Calculated properties

crystal & symmetry & case & theory & C$_Q$(⁶⁹Ga) [MHz] & atomic spin population (Voronoi partitioning) [electrons] \\
\hline
wurtzite GaN & P63mc & Cr on Ga's site, charge -1, spin 2, about C3v symmetry, nucleus: Ga with 4 N at 1.89 to 1.96 Å, 3.2 Å from the atom with the most spin, mean of 6 alike & DD-PBE0 on HSE06 geometries & -14.1 & 0.017 \\